With DFT (PBEsol), we obtain for Zr₁₀Mo₁₀B₂C₁₃ [P1] (intermediate defect pair) a density of states within about 0.4 eV of the Fermi level of 0.446 states/eV per atom. With DFT (PBEsol), we obtain for a neutral Ga-on-Ti antisite in Ti2Ni2Ga [P4/mbm] (30-atom cell) a density of states within about 0.4 eV of the Fermi level of 0.667 states/eV per atom.